Calculated properties

## Ga$_4$Ni$_3$Sr$_3$ (space group R3m)
HSE06 results
calculated band gap E$_g$: 0.00 eV

## Hf$_2$RhV$_3$ (space group R-3m), neutral Rh on the Hf site, 24-atom supercell
optB88-vdW results
N(E) within ~0.4 eV of E$_F$: 1.107 states/eV per atom

## potassium calcium bromide (KCaBr$_3$) (space group R-3)
r2SCAN results
volume per atom: 36.3 Å³ per atom

## Cr$_3$Mn$_3$Te$_8$ (space group R-3m), Fe on the Mn site (6-fold site), sublattice concentration 1/6
optPBE-vdW results
remark: doubtful: it includes the strain energy of another functional's geometry
energy of substitution: 0.73 eV